| Formula | Space group | Method | Result |
|---|---|---|---|
| K2NaScCl6 | P21/c | r2SCAN+rVV10 | hole mass (at 18° from the normal to the bc plane) 13 m_e; hole mass (at 18° from c) 16 m_e; hole mass (along b) 19 m_e |
| Mn₃Fe(PO₄)₄ | Pm | r2SCAN+U | hole mass (along b) 0.60 m_e; hole mass (along [101]) 20 m_e; hole mass (at 26° from a) 31 m_e |